one Cu adatom on surface-alloyed Mo(110) (top-layer atomic ratio Cu:Mo = 1:3)
functional: r2SCAN+rVV10
remark: the added element's arrangement is assumed
shortest adatom–Mo bond length at the saddle point of the hop with the lowest activation energy: 2.46 angstrom
transition-state height above the clean surface's topmost atom, for the lowest-barrier hop: 2.01 angstrom
atoms-in-molecules (AIM) charge at the saddle point of the minimum-barrier hop: -0.25 e
absolute Hirshfeld spin moment of the adatom at the saddle point of the easiest hop: 0.00 μ_B